Computed values

monoclinic Ca2PbBr6 (space group C2/m, monoclinic), +2.4% equibiaxial strain in (001), other strain components zero by rVV10 (remark: without LO-TO splitting) → highest-frequency Γ mode without LO–TO splitting 214 1/cm